AK13 gives Y₃In₃Bi₂O₁₄ [C2, monoclinic] (remark: doubtful) a harmonic mean of the directional hole effective masses of 2.099 m₀.

DFT (LDA) predicts that TlLiCa3O4 [Cm] has an electron effective mass of 0.99 m₀.

MACE-MPA-0 (machine-learned potential) predicts that Ag₂InGaS₄ [I4̄, tetragonal] (remark: without LO-TO splitting) has a highest Γ-point phonon frequency of 313 cm⁻¹.

PET-OMAD-S (machine-learned potential) gives VIr2Rh [P4/mmm] (+2% biaxial strain in the (110) plane) a volume per atom of 14 Å^3/atom.

HISS predicts that MoPt₃ [P6₃/mmc, hexagonal] has a calculated Eg of 0.0 eV.

EV93 gives CuCl₃ [C2/m, monoclinic] (-3.6% uniaxial strain along [001]) a largest atomic spin magnetic moment of 0.722 Bohr magnetons.

PBEsol+D3(BJ) gives Lu2Si2O7 [C2/m] (-1.5% biaxial strain in the (100) plane) an elastic strain energy of 3.176 meV atom⁻¹ and a mean in-plane stress (negative in compression) of -2.777 GPa.

DFT (PBEsol) predicts that Ti2TaGe6 [C222] has a bulk modulus of 142 GPa.

MACE-MPA-0 (machine-learned potential) gives YZrPd₂Sb₂ [P3̄m1, trigonal] (remark: without LO-TO splitting) a highest Γ-point phonon frequency of 186 cm⁻¹.

DFT (PBEsol) gives HgBeS₂ [Cm, monoclinic] a volume per atom of 19 Å^3/atom.

SG4 predicts that Na₂Li₂CaP₂ [R3̄m, rhombohedral] has a calculated Eg of 1.1 eV.

DFT (PBEsol) predicts that Ca₂SSe [R3̄m, rhombohedral] (+0.75% biaxial strain in the (0001) plane) has a static relative permittivity of 12.

DFT (PBEsol) gives YAg₂GaSi [Cmcm, orthorhombic] (remark: doubtful: two programs disagree under PBEsol) a ΔE_mix vs. I4/mmm YAg₂Si₂ and I4/mmm YAg₂Ga₂ of -7.399 meV atom⁻¹.

DFT (PBEsol) predicts that PbWO₃ [Pm3̄m, cubic] has a near-Fermi-level density of states (DOS, window half-width ≈ 0.4 eV) of 0.410 states/eV per atom and a frequency of the highest optical mode at Γ in the computed cell of 706.3 cm⁻¹.

MACE-MPA-0 (machine-learned potential) gives Ti₃VC₂Ga₂ [P3m1, trigonal] an elastic modulus C44 of 101.7 GPa, a Hill-averaged Poisson ratio of 0.244, a polycrystalline longitudinal sound velocity of 7.034 km s⁻¹, a vt (polycrystal) of 4.090 km s⁻¹ and a Debye characteristic temperature from elastic data of 571.1 K.

r²SCAN+D3(BJ) predicts that Al4Se3S3 [Cm] (+0.5% uniaxial strain along [001]) has a unit-cell edge length a of 19.32 Å, a cell length b of 3.649 Å, a unit cell dimension c of 6.337 Å, a calculated density of 3.455 g/cm3, an avg. NN distance rNN of 2.321 Å and a minimum first-shell distance around S of 2.201 Å.

DFT (PBEsol) gives Re3C [P-6m2] a volume per atom of 12 Å^3/atom.

OFR2 predicts that GeSi3C3Sn [R3m] has an E_f of 0.3 eV/atom.

PBEsol+DMFT predicts that Ti₄MoPt [P4/mmm, tetragonal] has a highest long-lived on-site d-electron moment in the paramagnetic (PM) phase of 0.186 Bohr magnetons, a max. d-shell μ_inst of 1.765 Bohr magnetons and an effective mass enhancement of 1.179.

DFT (r2SCAN) gives LaZn₄Ag₂ [I4/mmm, tetragonal] a near-Fermi-level density of states (DOS, window half-width ≈ 0.2 eV) of 0.278 states/eV per atom.

DFT (r2SCAN) gives NbAl₅ [P6₃22, hexagonal] a near-Fermi-level density of states (DOS, window half-width ≈ 0.4 eV) of 0.530 states/eV per atom.

DFT (PBEsol) gives NaBiW2O8 [I-4] a wavenumber of the lowest-lying optical phonon at the Brillouin zone centre (negative if imaginary) of 62.21 cm⁻¹, a one-third of the trace of the high-frequency dielectric tensor of 4.891, an orientationally averaged refractive index in the long-wavelength limit of 2.212 and a signed birefringence (nε − nω) of -0.062.

BEEF-vdW predicts that Mg₃HgO₄ [P6̄m2, hexagonal] has an elastic modulus C44 of 44.93 GPa and a Hill-averaged Poisson ratio of 0.402.

Measurements on unstrained SrSe (NaCl type, Fm-3m) find a smallest direct gap of 4.47 eV (single crystal, 2 K, direct gap at X point). DSH gives rock salt SrSe (-3.6% biaxial strain in the (001) plane, other dimensions held) a calculated Eg^dir of 4.111 eV.

r²SCAN50 gives B₅N₂P₂As [I4̄m2, tetragonal] a calculated Eg^dir of 3.479 eV.

DFT (LDA) predicts that PbSnTe2 [R3m] (+1.2% uniaxial strain along [1-100]) has an elastic strain energy of 0.620 meV atom⁻¹ and a σ (uniaxial, tension positive) of 0.516 GPa.

N12 gives Mg₄CuAl [I422, tetragonal] a near-Fermi-level density of states (DOS, window half-width ≈ 0.2 eV) of 0.401 states/eV per atom.

As measured, MgGeO3 (phase not stated) has a formation enthalpy of -1208.3 kJ/mol (298 K). MS0 gives post-perovskite MgGeO₃ an E_f of -2.2 eV/atom.

MS2 predicts that Cr2O [P-3m1] (on the lattice of V2O) has a calculated Eg of 0.0 eV.

MACE-MPA-0 (machine-learned potential) predicts that Nb₂Ni₃Co [R3̄m, rhombohedral] has a wavenumber of the lowest-lying optical phonon at the Brillouin zone centre (negative if imaginary) of 24.95 cm⁻¹.

DFT (PBEsol) predicts that Sc₂VAlN [P4/mmm, tetragonal] has a volume per atom of 15 Å^3/atom.

PET-OMAD-S (machine-learned potential) predicts that SrIrGe₂ [R3̄m, rhombohedral] has a volume per atom of 21 Å^3/atom.